α-aluminum(III) oxide, La replacing Al (La_Al) / DD-RSH-CAM (remark: this charge state isn't settled) / dNN(La–O) at q = +4 2.17 Å / La dopant offset from the lattice site at q = +4 0.66 Å